## TaIrSi in Pnma, (010) slab, thickness t = 5.7 Å
r2SCAN results
remark: doubtful: it includes the strain energy of another functional's geometry
surface energy: 3.0 J/m^2

## CdSbS2Cl in Pnma, (001) slab, thickness t = 6.4 Å
MS2 results
IP: 5.8 eV

## InGaMgO4 in R3m, (11-20) slab, thickness t = 8.4 Å
PBE0 results
calculated minimum direct band gap: 4.096 eV

## Ta2TiVC4 in C2/m, (010) slab, thickness t = 7.7 Å
PBEsol results
average nearest-neighbor distance: 2.068 Å
film thickness (nucleus to nucleus): 6.190 Å
shortest interatomic distance: 1.945 Å

## GaAl2N3 in P63mc, substitutional Sn on the Ga site (Sn_Ga), 1 of 8 replaced
PBE results
substitution energy E_sub: 3.5 eV

## Mg4ZnO5 in C2/m
PBEsol results
remark: without LO-TO splitting
maximum zone-center phonon frequency (no LO-TO splitting): 574 cm^-1

## rock salt LaAs in Fm-3m, (001) slab, thickness t = 15.5 Å
PBE results
work function: 3.7 eV

## MgScZr6Si8 in C2
PBE results
formation enthalpy: -0.8 eV/atom

## NbRuAl2 in I-4m2, (100) slab, thickness t = 3.9 Å
PBE results
work function: 3.9 eV

## Si5Ge3 in P-43m
LDA results
HV (empirical estimate): 9.488 GPa
polycrystalline longitudinal sound velocity: 6.862 km s⁻¹
polycrystalline transverse sound velocity: 4.143 km s⁻¹
elastic Debye temperature θD: 499.8 K

## Al3PAsSb in P3m1, (11-20) slab, thickness t = 8.2 Å
PBE results
surface energy: 0.6 J/m^2

## NdOI in P4/nmm, sheet, 1 layer
HSE06 results
largest local magnetic moment (spin contribution): 2.834 Bohr magnetons

## ZrGa2-type TiAl2, neutral vacant Ti site (Va_Ti), 36-atom cell, Ti-rich growth conditions
LAK results
remark: doubtful: it includes the strain energy of another functional's geometry
defect formation energy: 2.3 eV

## TiMo in Cmmm, (100) slab, thickness t = 9.5 Å
PBE results
average nearest-neighbor distance: 2.618 Å
film thickness (nucleus to nucleus): 7.811 Å
shortest interatomic distance: 2.570 Å

## InAs, (110) film, about 9 Å thick, with N for the outermost As
HSE06@PBE results
remark: doubtful: the gap is so narrow that the bands may be crossed or inverted
calculated E_gap: 0.0 eV

## HfZr2N3 in Pmmn, (010) slab, thickness t = 9.2 Å
r2SCAN results
remark: doubtful: it includes the strain energy of another functional's geometry
surface energy: 1.7 J/m^2